Simulation summary

Calculations on an O atom (bonded to 3 In and 1 Ga; 2.06 Å from the defect) at an O vacancy holding one H (charge -1; as H on metal; the missing O was bonded to 2 In and 2 Ga; nearest metals Ga at 1.9 Å, In at 2.1 Å, In at 2.2 Å, Ga at 2.3 Å and Ga at 3.6 Å) in amorphous indium-gallium oxide (1:1 In:Ga) with LAK on r²SCAN geometries (remark: such values missed their lab check; a learned potential made the glass; metals trap two of the electrons, and in HSE06 such forms are almost never as stable as charge +1; the sign means little, as η is near 1) yield a ¹⁷O QCC (C_Q) of -2.41 MHz.
Calculations on an O atom (bonded to 4 In at 2.07 to 2.26 Å) in amorphous In-Zn oxide (In:Zn = 5:1) (defect-free, quenched sample 3) with r²SCAN with semicore states (remark: such values missed their lab check; a learned potential made the glass) yield a ¹⁷O QCC (C_Q) of -1.76 MHz.
With DFT-r2SCAN, we obtain for an O atom (bonded to 2 Ga and 2 Zn; 2.90 Å from the defect) at an O vacancy holding one H (charge -1; as H on metal; the missing O was bonded to 2 Ga and 1 Zn; nearest metals Ga at 1.4 Å, Zn at 1.8 Å, Ga at 2.2 Å, Ga at 3.1 Å and Ga at 3.2 Å) in amorphous Ga-Zn oxide (Ga:Zn = 2:1) (remark: such values missed their lab check; a learned potential made the glass; metals trap two of the electrons) a ¹⁷O QCC (C_Q) of -4.68 MHz and a quadrupole asymmetry parameter η of 0.42.
With r²SCAN with semicore states, we obtain for an O atom (bonded to 1 In and 3 Zn at 1.95 to 2.15 Å) in amorphous In-Ga-Zn-O (In:Ga:Zn = 2:1:3) (pristine structure from quench run 5) (remark: such values missed their lab check; a learned potential made the glass; the sign means little, as η is near 1) a ¹⁷O QCC (C_Q) of -2.90 MHz.